An O atom (of a hydroxyl; neighbours Zn at 2.01 Å (which has 4 O), Zn at 2.05 Å (4 O), Zn at 2.16 Å (4 O); H at 1.002 Å; 1.0 Å from the defect) at interstitial H (charge +1; as a hydroxyl; nearest metals Zn at 2.3 Å, Zn at 2.3 Å, Zn at 2.4 Å, Zn at 2.6 Å and Zn at 2.9 Å) in amorphous gallium-zinc oxide (1:5 Ga:Zn) (smeared by 1 eV, energy axis anchored to the peak position measured for ZnO) was studied in LAK with a full core hole on r²SCAN geometries (remark: such values missed their lab check; a learned potential made the glass), where its oxygen K-edge photoabsorption onset (defined by σ reaching 0.25 Mb) equals 533.75 eV, its E$_{centroid}$ (O K-edge XAS, 528–548 eV) equals 539.24 eV, its position of the 1st of 3 absorption peaks at the O K edge equals 535.7 eV, its O K-edge NEXAFS peak energy (2nd peak out of 3) equals 538.9 eV and its O K-edge XAS peak energy E$_{peak}$ (3rd of 3) equals 545.5 eV.
Within HSE06 ΔSCF, a Hf atom (bonded to 5 O at 1.94 to 2.21 Å; 2.7 Å from the defect's centre; 1.3 Å into the monoclinic HfO2 from the interface) at interstitial H (charge +1; 0.5 Å into the amorphous SiO2 from the interface) in a stack of m-HfO$_2$(001) on a-SiO$_2$ (remark: atoms' shifts narrowly missed their lab check; one small model of the interface; the frozen core made Hf's shifts 21% too large in test molecules) is found to have a Hf 4f binding energy shift with respect to the same atom without the defect of 1.06 eV.
manganese substituting for aluminum at the Σ7 (321)[-111] symmetric tilt grain boundary in CsCl-type NiAl (Al substitutional site, 0.5 Å off the boundary plane, 1 solute/0.92 nm²) was studied in r²SCAN (remark: not checked against measurements), where its E$_{seg}$ relative to a substitutional site in bulk NiAl (negative if bound) equals -0.12 eV.
Within r²SCAN molecular dynamics, one impact of a neutral 50 eV Ar atom on clean Mo(110) surface (angle to normal: 55°, impact parameters: 1.26 Å and 1.00 Å (two top-layer Mo atoms), slab temperature: 0 K) (remark: one trajectory, not a mean) is found to have a kinetic energy of the reflected argon atom of 30.14 eV, an Ar energy retention on reflection of 60.3 %, an outgoing angle of the reflected argon atom with respect to the surface normal of 35 ° and a scattering angle of reflected Ar relative to the incident direction of 91 °.
The etch step *Ta + *OH + HF(g) + HF(g) → *Ta-F + HF(g) + H2O(g) (HF turning OH into H2O, with a second HF as the proton's relay) on amorphous Ta$_2$O$_5$ with a surface OH density of 4.7 nm⁻² (at a site with one Ta that starts bonded to O at 1.88, O at 1.89, O at 1.90, O at 1.91 and O at 2.05 Å, 1.27 nm² cell) was studied in r²SCAN+rVV10 (remark: one patch of a glass that a learned potential made; the surface is metastable, as it has a lower form), where its E$_{HOMO}$ − E$_{vac}$ of the slab (after the step, any gaseous product desorbed) equals -7.05 eV, its vacuum-referenced energy of the slab's lowest unoccupied state after reaction and desorption of any volatile product equals -3.33 eV and its shift in the out-of-plane dipole per cell relative to the pre-step surface (positive toward vacuum, after reaction and loss of any volatile product) equals -0.29 e Å.
Within rev-vdW-DF2//r²SCAN+rVV10, the etch step (*N)2(*NH)SiF + HF(g) → (*N)2SiF2···*NH2 (HF adding across the Si-N back bond (to *NH)) on β-Si$_3$N$_4$(0001) surface with 6.0 NH$_2$ and 6.0 NH groups per nm² (cell area 1.50 nm²) (remark: not checked against measurements) is found to have an E$_{ads}$ before reaction (negative = bound) of -0.74 eV, an energy of the product relative to the separated reactants of 0.22 eV and a best-site reaction energy, ΔE$_r$, with the separated reactants as the zero of energy of 0.16 eV.
Within r²SCAN+rVV10, the band of the O-H stretch of hydrogen-bonded OH bonded to two Al (the lower in wavenumber of 2 such; one mode per cell) at the reacting site before the step O-H* + O-Hf(OH)3* → (O)2Hf(OH)2* + H2O (earlier: HfCl4 binds at O-H and loses Cl as HCl, then H2O replaces the grafted group's Cl with OH, releasing HCl (three times)) on hydroxylated α-Al$_2$O$_3$(0001) surface with 15.3 bridging OH groups per nm² (simulation cell of 1.4 nm²) (remark: not checked against measurements) is found to have an infrared intensity per cell for polarization perpendicular to the surface of 120 km/mol.
Within r²SCAN+rVV10, rutile TiO2 with 1 Ga for Ti and 1 P for Ti in 16 formula units (lowest arrangement found, stress-free, space group P1) (remark: not checked against measurements; the rutile cell can't hold a distortion that may lower it) is found to have an ECN of P of 4, a Δr$_{max}$(P) from the ideal site of 0.62 Å, an avg. bond distance for Ga of 1.980 Å, a shortest Ga–ligand distance of 1.933 Å, an ECN of Ga of 5.8 and a Δr$_{max}$(Ga) from the ideal site of 0.05 Å.